| Compound | Space group | System | Functional | Remark | Result |
|---|---|---|---|---|---|
| PtNi2CuAl4 | Pmmm, #47 | neutral Cu_Ni center (site 2 of 2), simulation box of 32 atoms | DFT-PBEsol | - | density of states within about 0.4 eV of the Fermi level 0.304 states/eV per atom |
| Cr4N | Fdd2, #43 | - | PET-OMat-S (machine-learned potential) | - | bulk modulus 249 GPa |
| Ta5Fe | P4/mmm, #123 | (110) surface plane, film 9.0 angstroms in thickness | BEEF-vdW | - | work function 4.81 eV |
| ordered In0.5Ga0.25Al0.25Sb | P-4m2, #115 | neutral Sb_In center (site 3 of 3), simulation box of 32 atoms | r2SCAN+D3(BJ) | - | theoretical gap between filled and empty levels 0.000 eV |
| CsYMnBr6 | P312, #149 | (11-20) surface plane, film 7.0 angstroms in thickness | r2SCAN+rVV10 | - | electron affinity 3.53 eV |
| LaPdIn | P-62m, #189 | (10-10) surface plane, film 19.7 angstroms in thickness | r2SCAN+SOC | - | density of states within about 0.2 eV of the Fermi level 0.754 states/eV per atom |
| ZrVS2Se2 | P2/m, #10 | - | r2SCAN+D3(BJ) | - | mean spacing of the layers 5.952 Å |
| Nb2GaC MAX phase | P63/mmc | Si substituting for Ga, 1 in 8 | hybrid DFT (HSE06) | - | density of states within about 0.4 eV of the Fermi level 0.316 states/eV per atom |
| La3Ir7Rh2 | C2/m, #12 | - | DFT (r2SCAN) | - | density of states within about 0.4 eV of the Fermi level 0.822 states/eV per atom |
| Sr4GeS5 | I4, #79 | neutral V_Ge center, simulation box of 40 atoms | DFT-PBEsol | - | theoretical gap between filled and empty levels 0.832 eV |
| BaFe2Se4 | I4/m | - | DFT-PBEsol | not the ground state; doubtful | density of states within about 0.4 eV of the Fermi level 0.804 states/eV per atom |
| PtPd4 | I4/m, #87 | - | DFT (r2SCAN) | - | lattice constant a 6.189 Å; lattice constant c 3.906 Å; density 13.78 g/cm³; mean distance to the nearest neighbour 2.758 Å; shortest distance between two atoms 2.757 Å |
| HfNb5C4 | C2/m, #12 | - | SevenNet-0 (machine-learned potential) | without LO-TO splitting | highest zone-center phonon frequency 639 cm-1 |
| LaIr2In2 | I4/mmm, #139 | (100) surface plane, film 4.3 angstroms in thickness | BEEF-vdW | doubtful: it includes the strain energy of another functional's geometry | surface energy 0.94 J/m2 |
| K2NaRhH6 | P-3m1, #164 | Ba_K center, 1-in-12 replacement | hybrid DFT (HSE06) | doubtful | net spin moment of the cell 0.500 μB; largest spin moment on one atom 0.041 μB |
| K2PbSeTe | P21/m, #11 | (010) surface plane, film 11.3 angstroms in thickness | PET-MAD-S 1.6 (machine-learned potential) | - | surface energy 0.25 J/m2 |